monoclinic ZrO2 (space group P21/c), Ir on Zr's site, charge -2, spin 1/2, about C1 symmetry
functional: r2SCAN on HSE06 geometries
remark: this charge is never the stable one
total spin population on the Ir atoms: 0.80 electrons
total spin population on the O atoms: 0.20 electrons
total spin population on the Zr atoms: 0.00 electrons

rutile TiO2 (space group P42/mnm), Ir on Ti's site, charge +3, spin 1, about D2h symmetry
functional: PBEsol on HSE06 geometries
remark: the ground state is unsure
total spin population on the Ir atoms: 0.89 electrons
total spin population on the O atoms: 1.03 electrons
total spin population on the Ti atoms: 0.08 electrons